Calculated properties

## Cu2PtMg3 [P-3m1]
r²SCAN, with independent particles results
thin-film extinction coefficient (k) at λ = 248 nm: 1.79
optical constant n of the film at a wavelength of 248 nm: 1.05

## MoV3 [Fm-3m]
DFT-r2SCAN results
shear modulus: 35 GPa
Young's modulus: 99 GPa